HfO$_{2}$ (Pca2$_{1}$, no. 29), lanthanum substituting for hafnium, charge +1, spin 1, about C1 symmetry, nucleus: Hf with 7 O at 2.03 to 2.26 Å, 8.28 Å from the atom with the most spin | PBEsol on HSE06 geometries (remark: a lower, rearranged state exists; the defect's images may have set the spin's place; the electron may be partly the host's own) | ∫(ρ↑ − ρ↓) dV over the atom's Voronoi cell 0.007 electrons